First-principles data

(102) ErAsTe surface (Pnma, No. 62), As termination above Te, Te, As and Er, from the bulk band edges by DFT-HSE06 (remark: 4f levels left out) → VBM depth below vacuum 5.2 eV
MnC2O4·2H2O (C2/c), (100) surface, ending in H over O, from the bulk band edges by r²SCAN+U+rVV10 → VBM depth below vacuum 5.1 eV
(10$\bar{1}$10) TlTbS$_2$ surface (R$\bar{3}$m, No. 166), S termination above TlTb, from the bulk band edges by DFT-HSE06 (remark: 4f levels left out) → VBM depth below vacuum 4.9 eV
(10$\bar{1}$1) trigonal YOF surface, F termination above Y, from the bulk band edges by DFT-r2SCAN → VBM depth below vacuum 7.5 eV
TiBO3 (C2/c), (10-1) surface, ending in O over TiBO, from the bulk band edges by r²SCAN+U → VBM depth below vacuum 5.0 eV
(111) Ni$_2$SiO$_4$ surface (Fd$\bar{3}$m, No. 227), a half layer of Ni termination above 4 O, from the bulk band edges by r²SCAN+U → VBM depth below vacuum 4.6 eV
(100) perovskite LaLuO$_3$ surface, 2 O termination above LaO, from the bulk band edges by DFT-r2SCAN → VBM depth below vacuum 5.6 eV
BaMn2Bi2 (I4/mmm), (001) surface, ending in half a plane of Ba over Bi, from the bulk band edges by r²SCAN+rVV10 → VBM depth below vacuum 1.9 eV
(100) tetragonal TlS surface (I4/mcm, No. 140), S termination above 2 Tl, from the bulk band edges by DFT-HSE06 → VBM depth below vacuum 5.8 eV
(10$\bar{1}$0) LaSeF surface (P6$_3$/mmc, No. 194), F (out of LaF) termination above La (out of LaF) and 2 Se, from the bulk band edges by DFT-r2SCAN → VBM depth below vacuum 5.3 eV
NaGaCr2O8 (C2/m), (001) surface, ending in half a plane of Na over O, from the bulk band edges by DFT-HSE06 → VBM depth below vacuum 7.2 eV
ScAl7N8 (Cm), (001) surface, ending in ScAlN2 over Al2N2, from the bulk band edges by DFT-r2SCAN → VBM depth below vacuum 4.6 eV